Simulation summary

rhombohedral K2Sn2O3 | r2SCAN meta-GGA | K 3p orbital occupancy per atom 6.0 | band center ε_3p − E_VBM of occupied K states -14.25 eV | Sn 5s orbital occupancy per atom 1.3 | band center ε_5s − E_VBM of occupied Sn states -5.41 eV | Sn 5p orbital occupancy per atom 1.4 | band center ε_5p − E_VBM of occupied Sn states -3.51 eV
Mn3CrTe4 (P-3m1) | r2SCAN meta-GGA | Mn 3d orbital occupancy per atom 5.4 | occupied Mn 3d band centre relative to E_F -3.76 eV | Cr 3d orbital occupancy per atom 4.9 | occupied Cr 3d band centre relative to E_F -2.17 eV | Te 5s orbital occupancy per atom 1.8 | occupied Te 5s band centre relative to E_F -11.85 eV
CaY2Ir2 (No. 127) | r2SCAN meta-GGA | Y 4d orbital occupancy per atom 2.1 | occupied Y 4d band centre relative to E_F -2.40 eV | Ir 5d orbital occupancy per atom 8.3 | occupied Ir 5d band centre relative to E_F -2.17 eV
ScZr2Ni4Ge4 (Immm) | r2SCAN meta-GGA | Ge 4s orbital occupancy per atom 1.4 | occupied Ge 4s band centre relative to E_F -9.46 eV | Ge 4p orbital occupancy per atom 3.2 | occupied Ge 4p band centre relative to E_F -3.56 eV
high-pressure clinoenstatite (MgSiO3) | r2SCAN meta-GGA | Si 3p orbital occupancy per atom 0.9 | band center ε_3p − E_VBM of occupied Si states -4.62 eV | O 2p orbital occupancy per atom 5.3 | band center ε_2p − E_VBM of occupied O states -2.81 eV
Sr3Ni2Ga3 (No. 12) | r2SCAN meta-GGA | Ni 3d orbital occupancy per atom 9.0 | occupied Ni 3d band centre relative to E_F -1.78 eV | Ga 4s orbital occupancy per atom 1.6 | occupied Ga 4s band centre relative to E_F -6.03 eV | Ga 4p orbital occupancy per atom 2.7 | occupied Ga 4p band centre relative to E_F -1.69 eV
Zn2InGaO5 (No. 8) | r2SCAN meta-GGA | Zn 3d orbital occupancy per atom 9.9 | band center ε_3d − E_VBM of occupied Zn states -4.56 eV | In 5s orbital occupancy per atom 0.6 | band center ε_5s − E_VBM of occupied In states -5.48 eV | In 5p orbital occupancy per atom 0.7 | band center ε_5p − E_VBM of occupied In states -3.83 eV
LaPd10Pt2 (No. 69) | r2SCAN meta-GGA | Pt 5d orbital occupancy per atom 8.9 | occupied Pt 5d band centre relative to E_F -3.37 eV
Zr3Ta3FeGa2 (No. 189) | r2SCAN meta-GGA | Zr 4d orbital occupancy per atom 3.1 | occupied Zr 4d band centre relative to E_F -1.65 eV | Ta 5d orbital occupancy per atom 3.9 | occupied Ta 5d band centre relative to E_F -1.88 eV | Fe 3d orbital occupancy per atom 6.9 | occupied Fe 3d band centre relative to E_F -2.24 eV
Y6NiAl2 (No. 189) | r2SCAN meta-GGA | Y 4d orbital occupancy per atom 2.0 | occupied Y 4d band centre relative to E_F -1.29 eV | Ni 3d orbital occupancy per atom 8.8 | occupied Ni 3d band centre relative to E_F -1.93 eV | Al 3p orbital occupancy per atom 2.5 | occupied Al 3p band centre relative to E_F -1.42 eV
Pb3O2(OH)Cl (Pmc21) | r2SCAN+rVV10 | H 1s orbital occupancy per atom 0.3 | band center ε_1s − E_VBM of occupied H states -5.83 eV | Cl 3p orbital occupancy per atom 5.5 | band center ε_3p − E_VBM of occupied Cl states -1.96 eV
C10H9F2N3O (P-1) | r2SCAN+rVV10 | N 2p orbital occupancy per atom 3.2 | band center ε_2p − E_VBM of occupied N states -5.46 eV | F 2p orbital occupancy per atom 5.2 | band center ε_2p − E_VBM of occupied F states -6.23 eV
RaTiTeO6 (No. 163) | r2SCAN meta-GGA | O 2p orbital occupancy per atom 5.0 | band center ε_2p − E_VBM of occupied O states -1.94 eV
LiTlPuCl6 (P-31c) | r2SCAN+U | Tl 6s orbital occupancy per atom 2.0 | band center ε_6s − E_VBM of occupied Tl states -2.67 eV | Tl 6p orbital occupancy per atom 0.6 | Pu 6d orbital occupancy per atom 2.2 | Pu 5f orbital occupancy per atom 4.8 | band center ε_5f − E_VBM of occupied Pu states -1.79 eV
K3La2YS6 (C2/m) | r2SCAN+rVV10 | K 3p orbital occupancy per atom 6.0 | band center ε_3p − E_VBM of occupied K states -12.47 eV | La 5d orbital occupancy per atom 1.7 | La 4f orbital occupancy per atom 0.2 | band center ε_4f − E_VBM of occupied La states -0.63 eV | Y 4d orbital occupancy per atom 1.7
In3GaBi2 (No. 26) | r2SCAN+rVV10 | In 5s orbital occupancy per atom 1.4 | occupied In 5s band centre relative to E_F -4.62 eV | In 5p orbital occupancy per atom 1.6 | Ga 4s orbital occupancy per atom 1.6 | occupied Ga 4s band centre relative to E_F -4.93 eV | Ga 4p orbital occupancy per atom 1.6